At the r2SCAN+rVV10 level, Na3CaNb4O12 [Pm] shows a spin polarisation of the current, negative for the minority spin of 0.00 %, a root-mean-square Fermi velocity of 4.48 10⁵ m/s, a lowest plasma frequency of any direction of 2.64 eV, a resistivity times mean free path of 28.6 10⁻¹⁶ Ω m², a resistivity times mean free path, along the best axis of 27.0 10⁻¹⁶ Ω m² and a resistivity times mean free path, along the worst axis of 30.8 10⁻¹⁶ Ω m². According to r2SCAN meta-GGA, Ta2CN [P6_3/mmc] has a spin polarisation of the current, negative for the minority spin of 0.00 %, a lowest plasma frequency of any direction of 4.46 eV, a highest plasma frequency of any direction of 4.96 eV, a resistivity times mean free path of 11.4 10⁻¹⁶ Ω m², a resistivity times mean free path, along the best axis of 11.0 10⁻¹⁶ Ω m² and a resistivity times mean free path, along the worst axis of 11.6 10⁻¹⁶ Ω m². At the r2SCAN meta-GGA level, Ni2TiTe2 [Pmma] shows a spin polarisation of the current, negative for the minority spin of 0.00 %, a lowest plasma frequency of any direction of 0.62 eV, a highest plasma frequency of any direction of 3.54 eV, a resistivity times mean free path of 25.3 10⁻¹⁶ Ω m², a resistivity times mean free path, along the best axis of 15.6 10⁻¹⁶ Ω m² and a resistivity times mean free path, along the worst axis of 218.4 10⁻¹⁶ Ω m². According to r2SCAN meta-GGA, Ba2BiCdO6 [I4/m] has a spin polarisation of the current, negative for the minority spin of 0.00 %, a lowest plasma frequency of any direction of 2.51 eV, a highest plasma frequency of any direction of 2.55 eV, a resistivity times mean free path of 25.1 10⁻¹⁶ Ω m², a resistivity times mean free path, along the best axis of 25.0 10⁻¹⁶ Ω m² and a resistivity times mean free path, along the worst axis of 25.5 10⁻¹⁶ Ω m². According to r2SCAN meta-GGA, Hf2CN [P4/mmm] has a spin polarisation of the current, negative for the minority spin of 0.00 %, a lowest plasma frequency of any direction of 6.41 eV, a highest plasma frequency of any direction of 6.84 eV, a resistivity times mean free path of 11.3 10⁻¹⁶ Ω m², a resistivity times mean free path, along the best axis of 10.7 10⁻¹⁶ Ω m² and a resistivity times mean free path, along the worst axis of 11.6 10⁻¹⁶ Ω m². At the r2SCAN meta-GGA level, ZrPdSb [Pnma] shows a spin polarisation of the current, negative for the minority spin of 0.00 %, a lowest plasma frequency of any direction of 2.00 eV, a highest plasma frequency of any direction of 2.87 eV, a resistivity times mean free path of 28.4 10⁻¹⁶ Ω m², a resistivity times mean free path, along the best axis of 21.6 10⁻¹⁶ Ω m² and a resistivity times mean free path, along the worst axis of 40.1 10⁻¹⁶ Ω m². According to r2SCAN+rVV10, IrSi2 [Fm-3m] has a spin polarisation of the current, negative for the minority spin of 0.00 %, a root-mean-square Fermi velocity of 8.97 10⁵ m/s, a lowest plasma frequency of any direction of 6.57 eV, a resistivity times mean free path of 10.6 10⁻¹⁶ Ω m², a resistivity times mean free path, along the best axis of 10.6 10⁻¹⁶ Ω m² and a resistivity times mean free path, along the worst axis of 10.6 10⁻¹⁶ Ω m². According to r2SCAN meta-GGA, KBa2Nb4O12 [I4/mmm] has a spin polarisation of the current, negative for the minority spin of 0.00 %, a lowest plasma frequency of any direction of 2.74 eV, a highest plasma frequency of any direction of 2.87 eV, a resistivity times mean free path of 32.4 10⁻¹⁶ Ω m², a resistivity times mean free path, along the best axis of 31.5 10⁻¹⁶ Ω m² and a resistivity times mean free path, along the worst axis of 32.8 10⁻¹⁶ Ω m². At the r2SCAN+rVV10 level, SnBi3As6 [R3m] shows a spin polarisation of the current, negative for the minority spin of 0.00 %, a root-mean-square Fermi velocity of 5.76 10⁵ m/s, a lowest plasma frequency of any direction of 2.55 eV, a resistivity times mean free path of 39.2 10⁻¹⁶ Ω m², a resistivity times mean free path, along the best axis of 34.8 10⁻¹⁶ Ω m² and a resistivity times mean free path, along the worst axis of 52.3 10⁻¹⁶ Ω m². According to r2SCAN meta-GGA, KBaNb2O5F [P4/mmm] has a spin polarisation of the current, negative for the minority spin of 0.00 %, a lowest plasma frequency of any direction of 0.89 eV, a highest plasma frequency of any direction of 4.76 eV, a resistivity times mean free path of 20.8 10⁻¹⁶ Ω m², a resistivity times mean free path, along the best axis of 14.1 10⁻¹⁶ Ω m² and a resistivity times mean free path, along the worst axis of 386.5 10⁻¹⁶ Ω m². At the r2SCAN meta-GGA level, LaZnSb2 [P2_1/c] shows a spin polarisation of the current, negative for the minority spin of 0.00 %, a lowest plasma frequency of any direction of 1.09 eV, a highest plasma frequency in r2SCAN of 4.93 eV, a resistivity times mean free path of 40.2 10⁻¹⁶ Ω m², a resistivity times mean free path, along the best axis of 18.4 10⁻¹⁶ Ω m² and a resistivity times mean free path, along the worst axis of 119.6 10⁻¹⁶ Ω m². According to r2SCAN+rVV10, CuZn2Ga [Pmm2] has a spin polarisation of the current, negative for the minority spin of 0.00 %, a root-mean-square Fermi velocity of 12.14 10⁵ m/s, a lowest plasma frequency of any direction of 6.94 eV, a resistivity times mean free path of 9.9 10⁻¹⁶ Ω m², a resistivity times mean free path, along the best axis of 7.7 10⁻¹⁶ Ω m² and a resistivity times mean free path, along the worst axis of 12.4 10⁻¹⁶ Ω m². According to r2SCAN meta-GGA, Cu3Zn5Al3 [R3m] has a spin polarisation of the current, negative for the minority spin of 0.00 %, a lowest plasma frequency of any direction of 5.21 eV, a highest plasma frequency of any direction of 5.91 eV, a resistivity times mean free path of 15.3 10⁻¹⁶ Ω m², a resistivity times mean free path, along the best axis of 13.2 10⁻¹⁶ Ω m² and a resistivity times mean free path, along the worst axis of 22.2 10⁻¹⁶ Ω m². At the r2SCAN+rVV10 level, KAu8Ga14 [I4/mmm] shows a spin polarisation of the current, negative for the minority spin of 0.00 %, a root-mean-square Fermi velocity of 8.34 10⁵ m/s, a lowest plasma frequency of any direction of 3.50 eV, a resistivity times mean free path of 14.6 10⁻¹⁶ Ω m², a resistivity times mean free path, along the best axis of 11.3 10⁻¹⁶ Ω m² and a resistivity times mean free path, along the worst axis of 35.2 10⁻¹⁶ Ω m². According to r2SCAN meta-GGA, Ti3Ge [Cmcm] has a spin polarisation of the current, negative for the minority spin of 0.00 %, a lowest plasma frequency of any direction of 1.65 eV, a highest plasma frequency of any direction of 1.87 eV, a resistivity times mean free path of 34.9 10⁻¹⁶ Ω m², a resistivity times mean free path, along the best axis of 31.4 10⁻¹⁶ Ω m² and a resistivity times mean free path, along the worst axis of 41.3 10⁻¹⁶ Ω m². At the r2SCAN meta-GGA level, LiTi3Pt2O [Fd-3m] shows a spin polarisation of the current, negative for the minority spin of 0.00 %, a lowest plasma frequency of any direction of 2.12 eV, a highest plasma frequency of any direction of 2.12 eV, a resistivity times mean free path of 20.3 10⁻¹⁶ Ω m², a resistivity times mean free path, along the best axis of 20.3 10⁻¹⁶ Ω m² and a resistivity times mean free path, along the worst axis of 20.3 10⁻¹⁶ Ω m². According to r2SCAN meta-GGA, ScZn3 [Pm-3m] has a spin polarisation of the current, negative for the minority spin of 0.00 %, a lowest plasma frequency of any direction of 6.73 eV, a highest plasma frequency of any direction of 6.73 eV, a resistivity times mean free path of 7.3 10⁻¹⁶ Ω m², a resistivity times mean free path, along the best axis of 7.3 10⁻¹⁶ Ω m² and a resistivity times mean free path, along the worst axis of 7.3 10⁻¹⁶ Ω m². At the r2SCAN meta-GGA level, Zr4O5F [P-42m] shows a spin polarisation of the current, negative for the minority spin of 0.00 %, a lowest plasma frequency of any direction of 1.10 eV, a highest plasma frequency of any direction of 3.63 eV, a resistivity times mean free path of 39.1 10⁻¹⁶ Ω m², a resistivity times mean free path, along the best axis of 27.2 10⁻¹⁶ Ω m² and a resistivity times mean free path, along the worst axis of 301.9 10⁻¹⁶ Ω m². According to r2SCAN meta-GGA, SnSb4As3 [R3m] has a spin polarisation of the current, negative for the minority spin of 0.00 %, a lowest plasma frequency of any direction of 2.92 eV, a highest plasma frequency of any direction of 3.13 eV, a resistivity times mean free path of 37.7 10⁻¹⁶ Ω m², a resistivity times mean free path, along the best axis of 34.7 10⁻¹⁶ Ω m² and a resistivity times mean free path, along the worst axis of 39.4 10⁻¹⁶ Ω m². At the r2SCAN meta-GGA level, Ba2YGa [Cmcm] shows a spin polarisation of the current, negative for the minority spin of 0.00 %, a lowest plasma frequency of any direction of 0.45 eV, a highest plasma frequency of any direction of 1.80 eV, a resistivity times mean free path of 77.7 10⁻¹⁶ Ω m², a resistivity times mean free path, along the best axis of 53.2 10⁻¹⁶ Ω m² and a resistivity times mean free path, along the worst axis of 624.0 10⁻¹⁶ Ω m². At the r2SCAN meta-GGA level, thorium monophosphide [Fm-3m] shows a spin polarisation of the current, negative for the minority spin of 0.00 %, a lowest plasma frequency of any direction of 5.68 eV, a highest plasma frequency of any direction of 5.68 eV, a resistivity times mean free path of 11.4 10⁻¹⁶ Ω m², a resistivity times mean free path, along the best axis of 11.4 10⁻¹⁶ Ω m² and a resistivity times mean free path, along the worst axis of 11.4 10⁻¹⁶ Ω m². According to r2SCAN meta-GGA, Re4Al7Ge [P4mm] has a spin polarisation of the current, negative for the minority spin of -17 %, a lowest plasma frequency of any direction of 3.00 eV, a highest plasma frequency of any direction of 3.09 eV, a resistivity times mean free path of 18.1 10⁻¹⁶ Ω m², a resistivity times mean free path, along the best axis of 18.0 10⁻¹⁶ Ω m² and a resistivity times mean free path, along the worst axis of 18.4 10⁻¹⁶ Ω m². According to r2SCAN meta-GGA, YTe3Se [P4/nmm] has a spin polarisation of the current, negative for the minority spin of 0.00 %, a lowest plasma frequency of any direction of 0.25 eV, a highest plasma frequency of any direction of 7.69 eV, a resistivity times mean free path of 17.6 10⁻¹⁶ Ω m², a resistivity times mean free path, along the best axis of 11.8 10⁻¹⁶ Ω m² and a root-mean-square Fermi velocity of 12.71 10⁵ m/s. According to r2SCAN meta-GGA, KHf2Zr6As4Te8 [P-3m1] has a spin polarisation of the current, negative for the minority spin of 0.00 %, a lowest plasma frequency of any direction of 0.24 eV, a highest plasma frequency of any direction of 3.68 eV, a resistivity times mean free path of 31.8 10⁻¹⁶ Ω m², a resistivity times mean free path, along the best axis of 21.3 10⁻¹⁶ Ω m² and a root-mean-square Fermi velocity of 5.50 10⁵ m/s. According to r2SCAN+rVV10, Sm6Ni20As13 [P-6] has a spin polarisation of the current, negative for the minority spin of 0.00 %, a root-mean-square Fermi velocity of 1.95 10⁵ m/s, a lowest plasma frequency of any direction of 1.45 eV, a resistivity times mean free path of 26.0 10⁻¹⁶ Ω m², a resistivity times mean free path, along the best axis of 14.5 10⁻¹⁶ Ω m² and a resistivity times mean free path, along the worst axis of 43.3 10⁻¹⁶ Ω m². At the r2SCAN+rVV10 level, Cu2SeS [R3m] shows a spin polarisation of the current, negative for the minority spin of 0.00 %, a root-mean-square Fermi velocity of 4.61 10⁵ m/s, a lowest plasma frequency of any direction of 1.89 eV, a resistivity times mean free path of 17.3 10⁻¹⁶ Ω m², a resistivity times mean free path, along the best axis of 12.8 10⁻¹⁶ Ω m² and a resistivity times mean free path, along the worst axis of 58.0 10⁻¹⁶ Ω m². At the r2SCAN meta-GGA level, Ta2Tl2CS2 [R-3m] shows a spin polarisation of the current, negative for the minority spin of 0.00 %, a lowest plasma frequency of any direction of 2.38 eV, a highest plasma frequency of any direction of 6.57 eV, a resistivity times mean free path of 15.4 10⁻¹⁶ Ω m², a resistivity times mean free path, along the best axis of 11.3 10⁻¹⁶ Ω m² and a resistivity times mean free path, along the worst axis of 56.9 10⁻¹⁶ Ω m². At the r2SCAN meta-GGA level, Au2In4Bi [R-3m] shows a spin polarisation of the current, negative for the minority spin of 0.00 %, a lowest plasma frequency of any direction of 6.12 eV, a highest plasma frequency of any direction of 6.78 eV, a resistivity times mean free path of 13.2 10⁻¹⁶ Ω m², a resistivity times mean free path, along the best axis of 11.6 10⁻¹⁶ Ω m² and a resistivity times mean free path, along the worst axis of 14.2 10⁻¹⁶ Ω m². According to r2SCAN meta-GGA, AuGe [Cmcm] has a spin polarisation of the current, negative for the minority spin of 0.00 %, a lowest plasma frequency of any direction of 5.73 eV, a highest plasma frequency of any direction of 7.11 eV, a resistivity times mean free path of 12.1 10⁻¹⁶ Ω m², a resistivity times mean free path, along the best axis of 9.8 10⁻¹⁶ Ω m² and a resistivity times mean free path, along the worst axis of 15.2 10⁻¹⁶ Ω m². At the r2SCAN meta-GGA level, CoScI [F-43m] shows a spin polarisation of the current, negative for the minority spin of 48 %, a lowest plasma frequency of any direction of 3.72 eV, a highest plasma frequency of any direction of 3.72 eV, a resistivity times mean free path of 13.5 10⁻¹⁶ Ω m², a resistivity times mean free path, along the best axis of 13.5 10⁻¹⁶ Ω m² and a resistivity times mean free path, along the worst axis of 13.5 10⁻¹⁶ Ω m². At the r2SCAN meta-GGA level, Po2Te [P-3m1] shows a spin polarisation of the current, negative for the minority spin of 0.00 %, a lowest plasma frequency of any direction of 7.10 eV, a highest plasma frequency of any direction of 7.54 eV, a resistivity times mean free path of 12.6 10⁻¹⁶ Ω m², a resistivity times mean free path, along the best axis of 11.4 10⁻¹⁶ Ω m² and a resistivity times mean free path, along the worst axis of 13.2 10⁻¹⁶ Ω m². According to r2SCAN meta-GGA, HgTaS2 [P6_3/mmc] has a spin polarisation of the current, negative for the minority spin of 0.00 %, a lowest plasma frequency of any direction of 0.85 eV, a highest plasma frequency of any direction of 3.78 eV, a resistivity times mean free path of 19.8 10⁻¹⁶ Ω m², a resistivity times mean free path, along the best axis of 13.5 10⁻¹⁶ Ω m² and a resistivity times mean free path, along the worst axis of 261.6 10⁻¹⁶ Ω m².